Simulation summary

a single Sn atom adsorbed on clean TaC(100) was studied in r2SCAN+rVV10, where its shortest distance to an C atom at the most stable adsorption site equals 2.21 angstrom, its height above the topmost atom of the clean surface at the most stable adsorption site equals 2.09 angstrom, its Bader charge at the most stable site equals 0.01 e and its abs(μ_spin) on the adatom (Hirshfeld, lowest site) equals 0.00 μ_B. Within r2SCAN+rVV10, a single W atom adsorbed on clean TiC(100) is found to have a shortest adatom–C bond length at the saddle point of the hop with the lowest activation energy of 1.79 angstrom, a transition-state height above the clean surface's topmost atom, for the lowest-barrier hop of 1.70 angstrom, a QTAIM (Bader) charge at the saddle point of the lowest-barrier hop of 0.22 e and a size of the adatom's Hirshfeld spin moment at the activated state of the easiest hop of 0.00 μ_B.